Relaxed structures from a DFT study of these cases:
- an N vacancy with added H near the interface of Al2SiO5 on GaN(0001)
- an N vacancy near the interface of Al2SiO5 on GaN(0001)

They can include metastable forms and reference structures, such as a clean host or a free molecule. Learned potentials proposed many of the starting structures, and made any amorphous part.

A periodic cell (Al30Ga75H5N74O76Si15, charge +2), relaxed in r2SCAN:
275
Lattice="11.4785 0 0 -0.4415 11.47 0 0.5053 -0.5656 23.5528" pbc="T T T"
N 0.507 1.684 0.047
N 10.411 7.808 0.042
N 1.071 10.094 -0.001
N 3.626 0.922 0.053
N 8.091 5.573 0.115
N 7.318 8.623 0.055
N 9.451 10.874 0.061
N 5.037 6.331 0.189
H 1.876 7.129 0.348
Ga 8.501 0.706 0.519
Ga 5.42 1.504 0.53
Ga 7.581 3.743 0.58
Ga 5.914 9.855 0.561
Ga 2.865 10.564 0.598
Ga 2.29 2.205 0.664
Ga 10.675 2.978 0.65
Ga 4.523 4.525 0.66
Ga 1.385 5.12 0.72
Ga 9.905 6.016 0.654
Ga 0.619 8.373 0.732
Ga 9.034 9.082 0.708
Ga -0.26 11.379 0.691
Ga 6.822 6.885 0.753
Ga 3.828 7.644 0.767
N 8.516 0.681 2.486
N 5.44 1.451 2.497
N 7.63 3.749 2.534
N 5.886 9.88 2.528
N 2.333 2.216 2.587
N 10.717 2.981 2.586
N 4.534 4.508 2.598
N 1.458 5.284 2.609
N 9.865 6.045 2.593
N 3.664 7.58 2.649
N 0.606 8.34 2.63
N 9.006 9.1 2.626
N 2.802 10.62 2.556
N -0.288 11.379 2.61
N 6.779 6.825 2.662
Ga 6.759 0.188 3.186
Ga 3.681 0.936 3.201
Ga 0.569 1.704 3.243
Ga 8.94 2.462 3.19
Ga 5.872 3.227 3.196
Ga 8.094 5.519 3.234
Ga 7.215 8.623 3.244
Ga 4.131 9.387 3.248
Ga 9.408 10.899 3.227
Ga 2.791 3.988 3.254
Ga 11.156 4.757 3.253
Ga 5.006 6.282 3.251
Ga 1.909 7.061 3.284
Ga 10.308 7.82 3.271
Ga 1.053 10.134 3.267
N 6.759 0.181 5.137
N 8.96 2.463 5.133
N 5.87 3.234 5.138
N 3.665 0.935 5.151
N 0.577 1.696 5.182
N 2.777 3.99 5.182
N 11.178 4.757 5.176
N 8.089 5.524 5.169
N 4.988 6.293 5.177
N 1.904 7.059 5.204
N 10.307 7.83 5.198
N 7.201 8.606 5.179
N 4.114 9.362 5.18
N 1.031 10.124 5.198
N 9.41 10.89 5.166
Ga 0.133 -0.086 5.841
Ga 8.524 0.687 5.8
Ga 5.429 1.453 5.786
Ga 2.344 2.203 5.827
Ga 10.723 2.969 5.799
Ga 7.637 3.733 5.787
Ga 4.549 4.507 5.804
Ga 1.463 5.27 5.826
Ga 9.855 6.038 5.807
Ga 6.756 6.809 5.799
Ga 3.68 7.575 5.83
Ga 8.969 9.107 5.821
Ga 5.874 9.873 5.826
Ga 2.793 10.629 5.848
Ga 0.593 8.348 5.854
N 8.534 0.683 7.741
N 5.418 1.458 7.724
N 10.73 2.971 7.738
N 7.637 3.73 7.726
N 4.535 4.51 7.739
N 9.863 6.037 7.735
N 6.741 6.801 7.736
N 11.602 -0.097 7.795
N 2.337 2.198 7.781
N 1.463 5.276 7.757
N 3.675 7.571 7.761
N 0.601 8.36 7.794
N 8.966 9.091 7.761
N 5.859 9.864 7.767
N 2.784 10.616 7.798
Ga 6.754 0.194 8.349
Ga 8.083 5.531 8.322
Ga 3.679 0.923 8.415
Ga 0.555 1.693 8.4
Ga 8.969 2.468 8.38
Ga 5.859 3.243 8.363
Ga 2.779 4 8.393
Ga 11.178 4.753 8.367
Ga 4.976 6.285 8.406
Ga 1.92 7.059 8.407
Ga 10.308 7.822 8.38
Ga 7.192 8.581 8.386
Ga 9.384 10.865 8.431
Ga 4.1 9.331 8.459
Ga 1.026 10.14 8.483
N 8.096 5.543 10.241
N 6.75 0.215 10.265
N 8.976 2.482 10.334
N 5.848 3.26 10.299
N 2.759 4 10.35
N 11.183 4.744 10.308
N 1.923 7.051 10.333
N 10.338 7.804 10.312
N 7.177 8.565 10.322
N 3.679 0.918 10.373
N 0.533 1.684 10.359
N 4.962 6.265 10.351
N 4.093 9.301 10.419
N 9.342 10.846 10.399
N 1.016 10.17 10.487
Ga 5.45 1.459 10.918
Ga 2.32 2.198 10.868
Ga 7.626 3.787 10.855
Ga 1.447 5.292 10.942
Ga 9.852 6.032 10.858
Ga 6.74 6.773 10.89
Ga 0.611 8.324 10.947
Ga 5.878 9.881 10.91
Ga 11.518 -0.077 11.038
Ga 8.477 0.703 10.955
Ga 10.724 2.994 10.974
Ga 4.529 4.507 11.001
Ga 8.947 9.012 11.017
Ga 3.664 7.51 11.124
Ga 2.841 10.609 11.13
H 9.092 8.661 12.496
O 6.024 10.364 12.617
O 2.291 2.034 12.733
O 7.6 3.814 12.704
O 9.781 5.651 12.698
O 6.816 6.378 12.671
O 8.399 1.061 12.822
O 5.523 1.787 12.781
O 4.188 4.153 12.839
O 1.146 5.471 12.825
O 1.011 8.238 12.754
O 11.124 0.335 12.887
O 11.131 3.131 12.88
O 3.584 7.037 12.904
O 3.292 10.64 12.92
Al 7.173 2.239 13.406
Al 0.651 1.742 13.484
Al 3.934 2.231 13.509
Al 11.127 4.811 13.471
Al 8.179 5.43 13.497
Al 2.139 6.633 13.753
Al 9.55 0.15 13.863
O 8.176 10.064 14.014
Si 6.487 10.067 14.092
Si 0.598 8.842 14.195
Al 6.336 7.053 14.262
Si 4.288 4.758 14.373
Si 2.879 10.869 14.441
O 10.538 8.84 14.52
O 1.375 10.213 14.528
O 8.117 7.043 14.585
O 5.932 8.656 14.615
O 3.553 0.991 14.766
O 5.492 5.654 14.844
Al 8.862 8.608 14.845
O 8.673 4.531 14.923
O 4.267 3.224 15.007
O 2.835 5.301 14.987
O 0.876 1.636 15.13
O 7.254 2.344 15.084
O 1.21 7.536 15.056
O 6.551 -0.312 15.187
O 11.135 5.259 15.24
O 9.752 0.703 15.455
O 3.583 10.332 15.871
Si 9.703 4.814 16.052
Al 11.54 6.782 16.347
Al 3.882 2.126 16.403
O 8.611 9.123 16.452
Si 6.774 2.41 16.558
Al 1.133 1.168 16.72
Al 2.388 4.636 16.692
Al 5.229 10.987 16.657
O 5.46 1.417 16.809
Al 9.441 1.071 17.043
O 1.31 3.29 17.045
O 9.922 3.519 17.001
O 9.706 6.194 16.971
O 0.743 10.826 16.994
O 6.498 3.849 17.182
O 1.498 6.094 17.193
O 4.09 7.24 17.24
O 2.809 1.074 17.332
O 11.26 8.213 17.315
O 3.795 3.758 17.439
Al 2.663 10.739 17.416
O 7.825 1.61 17.585
O 6.755 6.767 17.739
O 6.534 10.062 17.778
Al 11.358 3.233 17.943
Al 2.49 7.419 17.917
Si 0.401 9.526 17.926
Si 8.135 9.611 17.855
O 11.131 1.396 17.987
O 2.03 9.136 18.095
O 9.352 -0.384 18.24
Al 8.448 6.754 18.239
O 4.24 10.806 18.236
Si 5.308 7.115 18.279
Al 5.287 3.993 18.416
O 8.452 8.419 18.905
O 4.875 5.66 19.165
O 11.214 10.139 19.242
Al 10.71 0.08 19.307
O 8.712 5.373 19.345
Al 5.461 10.106 19.263
Al 7.402 1.782 19.396
O 11.178 4.097 19.437
O 5.101 8.316 19.388
O 2.455 6.799 19.514
O 9.021 2.602 19.586
O 5.998 2.824 19.576
Si 9.57 4.145 19.814
O 7.124 0.08 19.966
Si 3.496 5.866 20.188
O 3.085 4.395 20.553
O 10.654 0.931 20.916
O 5.389 10.037 21.132
O 2.986 9.059 21.243
O 1.718 -0.371 21.321
O 9.489 7.279 21.343
O 7.523 1.983 21.364
O 1.361 2.692 21.359
O 9.889 3.863 21.449
O 6.327 4.444 21.43
O 0.351 5.92 21.379
O 6.446 7.455 21.408
Al 4.627 8.426 21.442
O 0.342 8.573 21.39
O 8.088 9.868 21.355
Al 9.321 2.124 21.542
O 4.587 2.191 21.528
Al 11.717 4.199 21.531
O 4.132 6.59 21.503
Si 6.792 10.807 21.494
Si 6.091 2.851 21.563
Al 0.825 1.03 21.747
Al 3.122 3.113 21.675
Al 8.031 8.138 21.679
Si 1.582 9.562 21.748
Si 11.017 7.232 21.807
Al 5.761 5.954 21.92
H 4.124 0.395 22.585
H 8.611 5.047 22.65
H 9.945 10.237 22.594
N 7.217 -0.335 23.271
N 9.448 1.921 23.434
N 6.305 2.728 23.465
N 3.239 3.47 23.535
N 11.688 4.175 23.51
N 4.662 8.722 23.473

A periodic cell (Al30Ga75H5N74O76Si15), relaxed in r2SCAN:
275
Lattice="11.4785 0 0 -0.4415 11.47 0 0.5053 -0.5656 23.5528" pbc="T T T"
N 5.818 3.313 0.016
N 2.77 3.897 0.038
N 1.072 10.165 -0.001
N 3.653 0.913 0.086
N 0.495 1.671 0.066
N 11.102 4.672 0.051
N 8.072 5.599 0.15
N 10.531 7.808 0.087
N 7.344 8.617 0.119
N 9.446 10.858 0.086
N 4.921 6.384 0.251
Ga 8.5 0.691 0.526
Ga 5.426 1.493 0.569
Ga 7.618 3.759 0.621
Ga 1.425 5.177 0.564
Ga 5.914 9.833 0.591
Ga 2.877 10.558 0.597
Ga 2.289 2.165 0.696
Ga 10.66 2.944 0.687
Ga 4.481 4.558 0.711
Ga 9.919 6.042 0.684
Ga 3.471 7.685 0.738
Ga 0.945 8.291 0.712
Ga 9.106 9.042 0.727
Ga -0.256 11.361 0.702
Ga 6.74 6.893 0.78
N 8.519 0.681 2.505
N 5.447 1.451 2.532
N 1.47 5.295 2.544
N 2.331 2.199 2.625
N 10.717 2.965 2.624
N 7.641 3.75 2.571
N 4.537 4.509 2.643
N 9.865 6.051 2.625
N 5.897 9.886 2.56
N 2.809 10.621 2.574
N -0.289 11.378 2.631
N 6.781 6.82 2.692
N 3.688 7.592 2.709
N 0.604 8.351 2.67
N 9.012 9.097 2.652
Ga 6.767 0.186 3.202
Ga 3.68 0.927 3.214
Ga 8.946 2.458 3.21
Ga 5.872 3.234 3.208
Ga 2.766 4.001 3.228
Ga 11.19 4.765 3.212
Ga 8.103 5.529 3.245
Ga 7.223 8.621 3.245
Ga 4.135 9.374 3.25
Ga 9.413 10.893 3.23
Ga 0.569 1.692 3.257
Ga 4.993 6.305 3.251
Ga 1.919 7.066 3.265
Ga 10.337 7.83 3.269
Ga 1.054 10.12 3.264
N 6.764 0.182 5.16
N 3.669 0.936 5.173
N 0.576 1.693 5.205
N 8.959 2.461 5.158
N 5.872 3.232 5.158
N 2.772 3.991 5.18
N 11.185 4.757 5.164
N 8.091 5.523 5.19
N 4.993 6.29 5.199
N 1.903 7.054 5.217
N 10.306 7.83 5.217
N 7.202 8.606 5.194
N 4.117 9.372 5.202
N 1.034 10.131 5.216
N 9.41 10.89 5.181
Ga 0.135 -0.089 5.843
Ga 8.528 0.685 5.807
Ga 5.431 1.453 5.791
Ga 2.345 2.207 5.82
Ga 10.728 2.977 5.79
Ga 7.637 3.735 5.791
Ga 4.543 4.509 5.793
Ga 1.463 5.272 5.817
Ga 9.865 6.036 5.795
Ga 6.755 6.809 5.798
Ga 3.678 7.576 5.815
Ga 0.597 8.346 5.841
Ga 8.97 9.103 5.819
Ga 5.874 9.871 5.827
Ga 2.794 10.63 5.851
N 5.417 1.458 7.735
N 10.729 2.973 7.74
N 7.635 3.731 7.737
N 4.531 4.509 7.742
N 9.865 6.036 7.736
N 6.741 6.802 7.745
N 11.598 -0.098 7.807
N 8.534 0.683 7.754
N 2.336 2.199 7.787
N 1.461 5.275 7.759
N 3.674 7.572 7.763
N 0.601 8.362 7.797
N 8.963 9.092 7.77
N 5.858 9.866 7.778
N 2.782 10.618 7.811
Ga 6.753 0.195 8.348
Ga 8.084 5.533 8.315
Ga 3.676 0.925 8.414
Ga 0.553 1.694 8.393
Ga 8.97 2.47 8.374
Ga 5.855 3.245 8.358
Ga 2.777 4.001 8.385
Ga 11.178 4.753 8.36
Ga 4.973 6.286 8.395
Ga 1.92 7.06 8.394
Ga 10.309 7.822 8.37
Ga 7.19 8.582 8.383
Ga 9.382 10.862 8.431
Ga 4.097 9.33 8.454
Ga 1.024 10.14 8.479
N 8.093 5.545 10.24
N 6.748 0.219 10.265
N 8.974 2.483 10.333
N 5.844 3.261 10.298
N 2.754 4 10.346
N 11.179 4.743 10.307
N 4.957 6.266 10.348
N 1.919 7.051 10.327
N 10.336 7.805 10.307
N 7.17 8.568 10.325
N 3.675 0.919 10.378
N 0.529 1.685 10.358
N 4.087 9.302 10.42
N 9.336 10.843 10.406
N 1.012 10.172 10.491
Ga 7.623 3.788 10.845
Ga 9.85 6.034 10.848
Ga 5.447 1.461 10.916
Ga 2.315 2.2 10.863
Ga 1.444 5.293 10.931
Ga 6.734 6.774 10.881
Ga 0.608 8.324 10.937
Ga 5.872 9.885 10.905
Ga 11.512 -0.078 11.034
Ga 8.474 0.705 10.952
Ga 10.721 2.994 10.968
Ga 4.524 4.508 10.992
Ga 8.942 9.008 11.016
Ga 3.659 7.512 11.117
Ga 2.837 10.61 11.131
H 9.07 8.624 12.488
O 5.989 10.388 12.609
O 2.279 2.041 12.729
O 7.592 3.818 12.694
O 9.776 5.654 12.69
O 6.81 6.383 12.665
O 1.006 8.236 12.747
O 8.393 1.07 12.814
O 5.514 1.794 12.779
O 4.178 4.16 12.827
O 1.135 5.472 12.814
O 11.11 0.337 12.879
O 11.123 3.13 12.88
O 3.567 7.043 12.896
O 3.277 10.638 12.923
Al 7.167 2.245 13.402
Al 0.641 1.736 13.479
Al 3.922 2.227 13.506
Al 11.121 4.811 13.462
Al 8.171 5.44 13.48
Al 2.118 6.642 13.741
Al 9.536 0.156 13.864
O 8.151 10.073 13.975
Si 6.464 10.075 14.077
Si 0.579 8.844 14.185
Al 6.332 7.055 14.259
Si 4.27 4.764 14.361
Si 2.871 10.868 14.447
O 10.515 8.889 14.474
O 1.371 10.202 14.527
O 8.115 7.061 14.573
O 5.913 8.657 14.583
O 3.537 0.991 14.758
O 5.472 5.663 14.825
Al 8.848 8.634 14.824
O 8.637 4.548 14.909
O 4.242 3.229 14.991
O 2.818 5.314 14.966
O 1.16 7.525 15.04
O 0.862 1.591 15.118
O 7.265 2.319 15.075
O 6.532 -0.32 15.183
O 11.114 5.243 15.229
O 9.733 0.697 15.456
O 3.574 10.336 15.876
Si 9.68 4.786 16.034
Al 3.865 2.146 16.411
Al 11.518 6.766 16.358
O 8.591 9.183 16.412
Si 6.761 2.428 16.546
Al 1.126 1.146 16.714
Al 2.374 4.648 16.675
Al 5.229 11.012 16.669
O 5.445 1.427 16.774
O 9.903 3.431 16.901
Al 9.427 1.141 17.034
O 1.296 3.298 16.979
O 9.704 6.147 16.981
O 0.752 10.81 16.991
O 6.457 3.902 17.06
O 1.494 6.107 17.176
O 4.091 7.253 17.225
O 2.8 1.074 17.328
O 11.229 8.219 17.286
O 3.774 3.781 17.408
Al 2.659 10.733 17.428
O 7.804 1.643 17.581
O 6.766 6.78 17.7
Si 8.143 9.647 17.836
O 6.541 10.106 17.781
Al 11.343 3.23 17.881
Al 2.501 7.406 17.933
Si 0.386 9.515 17.924
O 11.148 1.399 17.97
O 2.014 9.117 18.099
O 9.353 -0.349 18.224
O 4.238 10.811 18.241
Al 8.442 6.75 18.257
Si 5.321 7.129 18.261
Al 5.291 4.027 18.356
O 8.476 8.436 18.855
O 4.896 5.68 19.129
O 11.187 10.138 19.224
Al 10.704 0.097 19.309
O 11.14 4.159 19.294
Al 5.468 10.11 19.271
Al 7.366 1.841 19.422
O 5.966 2.837 19.416
O 8.692 5.382 19.372
O 5.14 8.329 19.355
O 2.456 6.736 19.503
O 9.019 2.617 19.58
Si 9.598 4.162 19.805
O 7.155 0.123 20.009
Si 3.533 5.845 20.187
O 3.212 4.353 20.551
O 10.661 0.95 20.914
O 5.398 10.045 21.12
O 2.994 9.097 21.247
O 1.71 -0.344 21.284
O 0.277 5.902 21.345
O 7.519 2.079 21.378
O 1.382 2.734 21.402
O 9.942 3.853 21.427
O 9.509 7.329 21.413
O 0.376 8.575 21.39
O 8.079 9.85 21.37
Al 9.328 2.141 21.547
O 4.666 2.18 21.548
O 6.272 4.448 21.479
O 4.14 6.627 21.474
O 6.455 7.449 21.456
Al 4.622 8.458 21.528
Si 6.799 10.806 21.512
Al 3.18 3.105 21.722
Al 11.734 4.219 21.719
Al 0.837 1.056 21.764
Si 6.118 2.875 21.778
Al 8.031 8.133 21.765
Si 1.588 9.598 21.772
Si 11.049 7.246 21.858
Al 5.721 5.971 21.995
H 4.152 0.397 22.619
H 9.952 10.219 22.619
H 8.598 5.074 22.684
H 2.177 5.59 22.933
N 7.225 -0.32 23.279
N 9.432 1.906 23.444
N 4.706 8.753 23.494

A periodic cell (Al30Ga75H5N74O76Si15, charge +2), relaxed in r2SCAN:
275
Lattice="11.4785 0 0 -0.4415 11.47 0 0.5053 -0.5656 23.5528" pbc="T T T"
N 0.503 1.738 0.008
N 3.625 0.933 0.05
N 8.063 5.58 0.109
N 10.482 7.814 0.067
N 7.341 8.629 0.07
H 0.593 9.464 0.104
N 9.445 10.882 0.062
N 5.011 6.35 0.197
Ga 8.487 0.71 0.518
Ga 5.416 1.51 0.529
Ga 10.668 3.006 0.644
Ga 7.569 3.742 0.58
Ga 9.869 6.004 0.642
Ga 5.909 9.842 0.561
Ga 2.879 10.575 0.592
Ga 0.133 0.011 0.691
Ga 2.29 2.228 0.656
Ga 4.519 4.536 0.659
Ga 1.416 5.186 0.7
Ga 9.079 9.077 0.721
Ga 6.799 6.899 0.758
Ga 3.73 7.625 0.756
Ga 0.8 7.65 0.833
N 8.511 0.674 2.485
N 5.434 1.441 2.495
N 7.626 3.741 2.533
N 5.881 9.87 2.526
N 2.795 10.603 2.539
N 2.329 2.203 2.58
N 10.714 2.967 2.581
N 4.532 4.499 2.599
N 1.458 5.257 2.636
N 9.861 6.033 2.586
N 0.619 8.279 2.634
N 9.011 9.092 2.635
N -0.291 11.374 2.596
N 6.779 6.819 2.664
N 3.663 7.566 2.663
Ga 6.754 0.179 3.184
Ga 3.673 0.922 3.193
Ga 0.569 1.698 3.247
Ga 8.937 2.455 3.188
Ga 5.867 3.219 3.195
Ga 8.091 5.511 3.234
Ga 5.007 6.273 3.25
Ga 7.215 8.617 3.243
Ga 4.128 9.371 3.244
Ga 1.043 10.095 3.222
Ga 9.404 10.893 3.227
Ga 2.791 3.97 3.258
Ga 11.156 4.742 3.253
Ga 1.936 7.024 3.347
Ga 10.307 7.808 3.275
N 6.757 0.171 5.135
N 3.661 0.92 5.144
N 8.958 2.453 5.131
N 5.868 3.222 5.138
N 0.575 1.685 5.182
N 2.779 3.974 5.188
N 11.174 4.745 5.18
N 8.088 5.514 5.169
N 4.989 6.282 5.179
N 1.91 7.041 5.248
N 10.305 7.817 5.202
N 7.199 8.598 5.179
N 4.111 9.351 5.177
N 1.025 10.105 5.168
N 9.408 10.882 5.164
Ga 0.136 -0.101 5.831
Ga 8.522 0.678 5.798
Ga 5.425 1.442 5.783
Ga 2.344 2.189 5.828
Ga 10.719 2.958 5.801
Ga 7.635 3.723 5.787
Ga 4.55 4.497 5.807
Ga 1.46 5.247 5.839
Ga 9.854 6.025 5.811
Ga 6.756 6.8 5.799
Ga 3.689 7.566 5.843
Ga 8.967 9.097 5.82
Ga 5.871 9.864 5.824
Ga 2.784 10.614 5.837
Ga 0.589 8.338 5.856
N 8.532 0.674 7.739
N 5.416 1.448 7.722
N 10.728 2.96 7.739
N 7.636 3.721 7.727
N 4.534 4.501 7.742
N 9.862 6.028 7.738
N 6.741 6.792 7.736
N 11.602 -0.109 7.788
N 2.336 2.187 7.782
N 1.461 5.262 7.766
N 3.678 7.562 7.771
N 0.599 8.352 7.796
N 8.964 9.083 7.761
N 5.856 9.856 7.766
N 2.78 10.605 7.79
Ga 6.753 0.186 8.348
Ga 8.081 5.522 8.324
Ga 3.677 0.911 8.412
Ga 0.553 1.681 8.398
Ga 8.967 2.459 8.38
Ga 5.858 3.233 8.363
Ga 2.78 3.989 8.397
Ga 11.175 4.742 8.372
Ga 4.978 6.275 8.41
Ga 1.919 7.049 8.406
Ga 10.306 7.814 8.382
Ga 7.19 8.572 8.385
Ga 9.384 10.857 8.429
Ga 4.098 9.324 8.46
Ga 1.024 10.132 8.484
N 8.095 5.536 10.243
N 6.75 0.209 10.263
N 8.974 2.475 10.334
N 5.848 3.251 10.299
N 11.181 4.736 10.311
N 1.922 7.043 10.333
N 10.337 7.798 10.313
N 7.175 8.559 10.321
N 3.679 0.908 10.371
N 0.532 1.676 10.357
N 2.759 3.991 10.352
N 4.962 6.256 10.354
N 4.091 9.295 10.42
N 9.342 10.84 10.399
N 1.015 10.164 10.487
Ga 5.449 1.451 10.918
Ga 2.319 2.189 10.867
Ga 7.625 3.78 10.856
Ga 1.447 5.284 10.941
Ga 9.851 6.026 10.859
Ga 6.739 6.767 10.892
Ga 0.61 8.317 10.946
Ga 5.877 9.875 10.909
Ga 11.516 -0.084 11.039
Ga 8.476 0.696 10.956
Ga 10.723 2.986 10.974
Ga 4.528 4.499 11.002
Ga 8.944 9.006 11.017
Ga 3.664 7.503 11.123
Ga 2.84 10.603 11.133
H 9.081 8.655 12.497
O 6.022 10.361 12.614
O 2.291 2.029 12.732
O 7.598 3.811 12.704
O 9.78 5.648 12.699
O 6.816 6.378 12.674
O 8.398 1.059 12.821
O 5.522 1.783 12.781
O 4.187 4.151 12.84
O 1.146 5.467 12.824
O 1.015 8.236 12.752
O 11.124 0.332 12.889
O 11.131 3.127 12.879
O 3.585 7.033 12.903
O 3.289 10.638 12.923
Al 7.172 2.236 13.407
Al 0.652 1.739 13.485
Al 3.933 2.23 13.509
Al 11.127 4.806 13.469
Al 8.178 5.429 13.497
Al 2.137 6.631 13.75
Al 9.55 0.151 13.865
O 8.174 10.066 14.014
Si 6.485 10.068 14.09
Si 0.598 8.84 14.193
Al 6.337 7.053 14.266
Si 4.287 4.759 14.373
Si 2.877 10.869 14.444
O 10.537 8.84 14.511
O 1.373 10.211 14.532
O 8.119 7.044 14.587
O 5.933 8.657 14.617
O 3.552 0.992 14.767
O 5.49 5.654 14.845
Al 8.861 8.61 14.842
O 8.668 4.532 14.925
O 4.269 3.224 15.007
O 2.833 5.3 14.986
O 0.879 1.643 15.131
O 7.253 2.346 15.085
O 1.209 7.534 15.053
O 6.544 -0.309 15.181
O 11.134 5.254 15.239
O 9.752 0.71 15.454
O 3.579 10.336 15.876
Si 9.701 4.812 16.051
Al 11.54 6.779 16.342
Al 3.884 2.13 16.403
O 8.615 9.127 16.45
Si 6.773 2.418 16.559
Al 1.135 1.186 16.725
Al 2.386 4.638 16.691
Al 5.228 10.992 16.654
O 5.462 1.422 16.81
Al 9.443 1.096 17.04
O 9.919 3.51 16.994
O 9.709 6.19 16.973
O 0.738 10.841 16.998
O 1.305 3.294 17.05
O 6.494 3.856 17.181
O 1.501 6.099 17.19
O 4.095 7.267 17.231
O 2.811 1.083 17.334
O 11.259 8.217 17.296
O 3.794 3.765 17.438
Al 2.662 10.749 17.421
O 7.825 1.623 17.588
O 6.762 6.789 17.716
O 6.537 10.076 17.772
Al 11.352 3.244 17.95
Al 2.493 7.43 17.906
Si 0.392 9.531 17.913
Si 8.139 9.625 17.85
O 11.134 1.408 17.993
O 2.021 9.144 18.093
O 9.354 -0.368 18.232
Al 8.45 6.773 18.231
O 4.241 10.811 18.238
Si 5.317 7.135 18.265
Al 5.284 4.005 18.416
O 8.456 8.435 18.903
O 4.888 5.681 19.148
O 11.192 10.124 19.232
Al 10.712 0.085 19.301
Al 5.47 10.12 19.261
Al 7.403 1.798 19.398
O 11.166 4.134 19.425
O 8.704 5.408 19.359
O 5.118 8.328 19.385
O 2.462 6.812 19.504
O 9.014 2.634 19.587
O 5.996 2.839 19.579
Si 9.564 4.176 19.815
O 7.135 0.092 19.967
Si 3.512 5.885 20.174
O 3.132 4.407 20.538
O 10.648 0.956 20.904
O 5.403 10.047 21.131
O 1.737 -0.266 21.17
O 3.003 9.129 21.186
O 1.36 2.751 21.338
O 7.52 1.999 21.363
O 9.889 3.889 21.449
O 6.313 4.459 21.437
O 0.384 5.953 21.377
O 9.535 7.329 21.381
O 6.465 7.465 21.419
Al 4.629 8.444 21.43
O 0.38 8.624 21.407
O 8.1 9.881 21.36
Al 9.316 2.147 21.539
O 4.583 2.197 21.526
Al 11.714 4.235 21.545
O 4.136 6.622 21.488
Si 6.802 10.817 21.495
Si 6.084 2.863 21.561
Si 1.598 9.679 21.622
Al 0.825 1.091 21.706
Al 3.128 3.136 21.672
Al 8.05 8.15 21.696
Si 11.069 7.269 21.829
Al 5.757 5.973 21.931
H 4.132 0.414 22.582
H 8.579 5.051 22.643
H 9.937 10.248 22.595
N 7.21 -0.333 23.272
N 9.441 1.928 23.431
N 1.572 9.77 23.436
N 6.298 2.734 23.464
N 3.237 3.477 23.533
N 11.679 4.185 23.513
N 4.644 8.714 23.466
